DFT results

Calculations on the band of the umbrella of CH3 bonded to C (one mode per cell) at the reacting site after the step Hf-O-H* + ZnEt2 → Hf-O-ZnEt* + C2H6 (earlier: HfCl4 binds at O-H and loses Cl as HCl, then H2O replaces the grafted group's Cl with OH, releasing HCl (three times)) on α-cristobalite SiO2(101) with a single-silanol density of 4.9 nm⁻² (simulation cell of 1.6 nm²) with PBEsol (remark: not checked against measurements; another conformer than in r2SCAN+rVV10; the product may have lower forms; rough, from few k-points) yield an in-plane IR intensity per cell (x + y) of 0.4 km/mol. Calculations on the band of the antisymmetric Hf-O stretch of O bonded to four Hf (one mode per cell) at the reacting site before the step (O)2HfCl2* + H2O → (O)2HfCl(OH)* + HCl (earlier: HfCl4 binds at O-H and loses Cl as HCl, then the grafted group loses Cl as HCl to another O-H) on hydroxylated m-HfO2(-111) with 2.3 terminal and 2.3 bridging OH groups per nm² (simulation cell of 1.3 nm²) with PBEsol (remark: not checked against measurements; less sure, as it couples to atoms that were held) yield an absolute IR intensity A per cell (E-field perpendicular to the surface) of 1.0 km/mol. With r2SCAN+rVV10, we obtain for the band of the O-H stretch of OH bonded to Hf and Si (one mode per cell) at the reacting site before the step O-H* + O-HfCl3* → (O)2HfCl2* + HCl (earlier: HfCl4 binds at O-H and loses Cl as HCl) on Si(100)-(2×1), with one OH and one H on each dimer, and every OH on the same side of the row (1.2 nm² cell) (remark: not checked against measurements) an absolute IR intensity A per cell (E-field perpendicular to the surface) of 17 km/mol. With rev-vdW-DF2, we obtain for the band of the C-H stretch of CH3 bonded to N (the 2nd highest in wavenumber of 3 such; 2 modes per cell) at the reacting site after the step Hf(NMe2)4 → Hf(NMe2)3* + NMe2* on Ge(100)-p(2×2) (clean, buckled dimers) (simulation cell of 1.3 nm²) (remark: not checked against measurements; the product may have lower forms) an absolute IR intensity A per cell (E-field perpendicular to the surface) of 2.9 km/mol. With rev-vdW-DF2, we obtain for the band of the skeletal bend at CH bonded to two C and two Mo (mixed with the Mo-C stretch of CH bonded to two C and Mo; the lower in wavenumber of 2 such; 2 modes per cell) at the reacting site after the step aniline → NHPh* + H* (aniline dissociates at a bond to H) on clean Mo(110) surface (simulation cell of 1.1 nm²) (remark: not checked against measurements; the product may have lower forms) an absolute IR intensity A per cell (E-field perpendicular to the surface) of 0.0 km/mol. Calculations on the band of the antisymmetric Si-N stretch of N bonded to Hf and two Si (one mode per cell) at the reacting site after the step N-H* + N-Hf(NH2)3* → (N)2Hf(NH2)2* + NH3 (earlier: HfCl4 binds at N-H and loses Cl as HCl, then NH3 replaces the grafted group's Cl with NH2, releasing HCl (three times)) on β-Si3N4(0001) covered with NH2 (6.0 nm⁻²) and NH (6.0 nm⁻²) (simulation cell of 1.5 nm²) with PBEsol (remark: not checked against measurements; the product may have lower forms) yield an absolute IR intensity A per cell (E-field perpendicular to the surface) of 28 km/mol. With r2SCAN+rVV10, we obtain for the band of the bend of CH bonded to two C and Ru (the 7th highest in wavenumber of 7 such; 6 modes per cell) at the reacting site after the step RuCp2 → Ru(C5H5)* + C5H5* on clean Ru(0001) surface (simulation cell of 1.0 nm²) (remark: not checked against measurements; the product may have lower forms) an absolute IR intensity A per cell (E-field perpendicular to the surface) of 48 km/mol. With rev-vdW-DF2, we obtain for the band of the O-H stretch of hydrogen-bonded OH bonded to two Al (one mode per cell) at the reacting site before the step O-H* + O-SiMe2(NMe2)* → (O)2SiMe2* + HNMe2 (earlier: SiMe2(NMe2)2 binds at O-H and loses NMe2 as HNMe2) on hydroxyl-terminated α-Al2O3(0001) (15.3 μ-OH/nm²) (simulation cell of 1.4 nm²) (remark: not checked against measurements) an absolute IR intensity A per cell (E-field perpendicular to the surface) of 480 km/mol.